Calculated properties

Compound  System  Theory  Remark  Result
amorphous InGaZnO4 of low density (5.53 g/cm³)  Zn atom (neighbours O at 1.98, 2.03, 2.05 and 2.09 Å; H at 1.78 Å; nearest metal Zn at 2.85 Å; 1.78 Å from the defect) at interstitial H (charge 0; as H on metal; nearest metals Zn at 1.8 Å, In at 2.2 Å, In at 3.0 Å, Zn at 3.1 Å and Zn at 3.3 Å)  DFT-r2SCAN  a learned potential made the glass; the structure isn't a minimum in HSE06; this form is never the stable one in HSE06  spin-up minus spin-down s-electron count in the atomic PAW sphere -0.009 electrons; spin-up minus spin-down p occupancy of the atom's PAW sphere -0.001 electrons; d-projected spin population within the atomic PAW sphere 0.052 electrons
Ta cluster (n = 5) deposited on α-cristobalite SiO2(101) with 4.9 Q³ (single) silanols per nm²  lowest-energy isomer identified, without surface reaction  r2SCAN+rVV10  this method missed its lab check; may include a change of the surface itself; rests on an intact structure that is metastable against reacting with the surface; the program warned about an electronic state  E_b/n relative to isolated adatoms (positive = attractive) 3.82 eV; energy to remove one atom from the cluster as an isolated adatom 5.55 eV; per-atom energy with the bulk metal as zero 3.26 eV; per-atom atomization energy of the supported cluster, to free atoms and the bare surface 5.04 eV; E_frag (3 + 2 atoms, fragments adsorbed) 6.62 eV